Computed values

[r²SCAN] tetragonal Ag5 O4 P1 Se1 (space group P4/nmm): average volume per atom = 15.6 Å³/atom
[G0W0+BSE] wolframite-type ScTaO4, uniaxial strain ε = -2.4% along [010]: binding energy Eb of the lowest-energy direct exciton = 0.651 eV, RI at 589 nm (incl. excitons) = 2.205
[PBEsol] monoclinic Al1 Co2 Ni1 Pt2 (space group C2/m), parallel spins: lattice constant a = 8.240 Å, cell length b = 3.690 Å, lattice constant c = 5.216 Å, ρ = 13.17 g/cm3, mean nearest-neighbour distance = 2.551 Å
[r²SCAN] trigonal Al2 Cu6 Ir1 Ni3 (space group P3m1): lattice constant a = 4.053 Å, lattice constant c = 9.939 Å, ρ = 9.436 g/cm3, mean nearest-neighbour distance = 2.444 Å
[optPBE-vdW] monoclinic Na2 S4 Sc1 Ti1 (space group P2/m): average volume per atom = 19.5 Å³/atom
[r2SCAN50] monoclinic K2 Se1 Sn1 Te1 (space group P2_1/m) (remark: doubtful): strong-absorption onset (α = 10 μm⁻¹) = 3.420 eV, power reflection coefficient at 589 nm = 15.91 %
[r2SCAN+rVV10] triclinic C12H4I4O2S4 (space group P-1), +1% biaxial strain in (100), no Poisson relaxation: mean nearest-neighbour distance = 1.427 Å, minimum first-shell distance around O = 1.238 Å, longest O bond length in the first coordination shell = 1.238 Å
[r²SCAN] orthorhombic Hf1 Si2 Ti3 (space group Fmm2): density of states within about 0.2 eV of the Fermi energy = 0.428 states/eV per atom